Calculated properties

Task: estimate the r²SCAN result for an O atom (bonded to 4 In; 3.93 Å from the defect) at interstitial H (charge -1; as a hydroxyl; nearest metals Ga at 2.6 Å, In at 2.7 Å, In at 2.7 Å, In at 2.8 Å and Ga at 3.0 Å) in In-Ga-O in the amorphous phase (In:Ga at. ratio 2:1) (remark: not checked against measurements; a learned potential made the glass; it may ionize in a larger cell; metals trap two of the electrons, and in HSE06 such forms are almost never as stable as charge +1; without the cell's charged background, about 0.2 eV higher per unit of positive charge; with the core hole its sign may differ).
Answer: initial-state oxygen 1s core-electron binding energy minus its mean value in the film without defects 0.36 eV and initial-state oxygen 1s core-electron binding energy minus that of the same atom without the defect -0.10 eV

Q: What does optB88-vdW//rev-vdW-DF2 give for surface Co(CO)4 splitting into Co(CO)3 and CO, all adsorbed, on Al/Co-terminated CoAl(110) precovered with 3.3 C2H5 per nm² (supercell area of 0.91 nm²) (remark: the same calculation in rev-vdW-DF2 missed its lab check on clean surfaces' barriers; the barrier may be too high, as the path starts above the reactants' lowest state)?
A: The transition-state energy relative to the gas-phase reactant is -3.25 eV.